With HSE06-D3(BJ)//r2SCAN+rVV10, we obtain for the etch step (*O)2(*S)SiF + HF(g) + HF(g) → (*O)2SiF2 + *SH + HF(g) (HF breaking the Si-S back bond, with a second HF as the proton's relay; S in place of one of the site's O neighbours) on α-cristobalite SiO2(101) with 4.9 single silanols per nm² (1.63 nm² cell) (remark: r2SCAN+rVV10 missed its lab check on barriers) an activation barrier (from the adsorbed state) of 1.49 eV, a transition-state energy (relative to the separated reactants) of 0.41 eV and a reverse barrier (from the adsorbed products) of 0.63 eV.

With HSE06-D3(BJ)//r2SCAN+rVV10 with a ωB97M-V cluster correction, we obtain for the reaction GeH3* + H* → GeH2* + H2(g) (elimination from an adsorbed fragment; the group's H leaves with the other site's H, and its Ge atom bonds to that site) at two neighbouring rebonded atoms at a step's foot (Si-GeH3 and Si-H) on H-covered Si(001)-(2×1) with rebonded SB step edges, apart from the reacting sites (slab model with a 4.73 nm² lateral cell) (remark: not checked against measurements) an activation barrier of 3.04 eV and a reverse barrier (from the adsorbed products) of 1.89 eV.